Calculated properties

r²SCAN+rVV10, averaged at 300 K predicts that SbO(AsO4) (space group C2/c) has a ⟨mh*⟩ of 4.34 m_0.

r²SCAN+rVV10 predicts that BiAl3Te6 (space group C2/m) has a mass density of 5.27 g/cc, an E_compound − E_competing phases of 55 meV/atom and a crystal binding energy relative to isolated atoms of 3.29 eV atom⁻¹.

r²SCAN predicts that tetragonal Ir₂Ga (space group P4/mmm, #123) has a modulus of rigidity of 103 GPa and an elastic modulus (E) of 275 GPa.

r²SCAN+rVV10 gives triclinic Mn₃PtO₄(OH)₈ (space group P1̄, #2) a formation energy per atom of -1.33 eV atom⁻¹.